DFT results

Task: estimate the DFT (PBEsol) result for a substitutional scandium impurity at the titanium site in C54-titanium disilicide (sublattice concentration 1/12).
Answer: density of states within about 0.4 eV of the Fermi level 0.383 states/eV per atom